Computed values

A complex of a Ga vacancy and Sn on the Ga site in wurtzite gallium mononitride (charge 0, spin 1, about Cs symmetry, nucleus: Ga with 4 N at 1.92 to 1.95 Å, 1.93 Å from the atom with the most spin, mean of 2 alike) was studied in HSE, where its quadrupole coupling eQVzz/h of ⁶⁹Ga equals 10.4 MHz, its field-gradient asymmetry η equals 0.88, its net spin on the atom (in its Voronoi cell) equals -0.002 electrons, its net s spin on the atom (in its PAW sphere) equals -0.006 electrons, its net p spin on the atom (in its PAW sphere) equals -0.011 electrons and its net d spin on the atom (in its PAW sphere) equals 0.010 electrons.